Computed values

| Formula | Space group | System | Functional | Remark | Result |
|---|---|---|---|---|---|
| (010)-oriented orthorhombic Ca4AuSnN2 surface | Amm2 | 3.5 Å thin film | PBEsol | - | theoretical bandgap energy 0.00 eV |
| hexagonal MoVS3Te | P-6m2 | W dopant on a Mo site (W_Mo) (next to 6 S), substituted fraction x = 1/6 | rVV10 | - | energy of substitution 0.19 eV |
| cubic ordered Ba0.5Sr0.5Mg2 | F-43m | neutral Mg-site vacancy (VMg), 24-site supercell | r2SCAN | - | DOS near E_F (about ±0.4 eV) 0.786 states/eV per atom |
| cubic Na2LiRhH6 | Fm-3m | - | HSE06 | - | a-axis lattice constant 7.207 angstrom; crystal density 2.872 g cm⁻³; average nearest-neighbor distance 1.863 angstrom; minimum atomic pair distance r_min 1.653 angstrom |
| hexagonal HfIrIn | P-62m | - | PET-MAD-S 1.6 (machine-learned potential) | - | enthalpy of formation -0.67 eV per atom |
| (11-20)-oriented trigonal ZrNb3Al2C2 surface | P3m1 | 7.8 Å thin film | TM | doubtful: it includes the strain energy of another functional's geometry | surface formation energy 2.79 J/m^2 |
| Ru3GeSi2 | P4/mmm | - | PET-MAD-S 1.6 (machine-learned potential) | - | lowest optical-branch frequency at the BZ center (negative for an imaginary mode) 88.84 cm⁻¹ |
| (11-20)-oriented hexagonal ruthenium trioxide surface | P6322 | 7.1 Å thin film | r2SCAN | - | average nearest-neighbor distance 1.785 angstrom; distance between the top and bottom atomic planes of the slab 7.390 angstrom; minimum atomic pair distance r_min 1.667 angstrom |